compound & symmetry & case & functional & remark & result \\
\hline
o-hafnium oxide & Pca2$_1$ & lanthanum–nitrogen defect pair (La$_\text{Hf}$–N$_\text{O}$), ground-state structure at each charge state q & DD-r2SCAN & not checked against measurements & lowest principal value of the defect elastic dipole, q = +2, Fermi energy at the valence-band maximum (expansion positive) 15.0 eV; middle of the three eigenvalues of the elastic dipole P, charge state q = +2, Fermi level pinned at the VBM, P > 0 for expansion 21.9 eV; most positive principal value of the elastic dipole tensor for charge state +2, Fermi level pinned at the VBM (positive for an expansive defect) 29.4 eV \\
C & Fd-3m & Be on C's site next to N on C's site, in its lowest form at each charge & HSE06 & - & lowest principal value of the defect elastic dipole, q = +1, Fermi energy at the valence-band maximum (expansion positive) 7.5 eV; middle of the three eigenvalues of the elastic dipole P, charge state q = +1, Fermi level pinned at the VBM, P > 0 for expansion 7.5 eV; most positive principal value of the elastic dipole tensor for charge state +1, Fermi level pinned at the VBM (positive for an expansive defect) 15.9 eV \\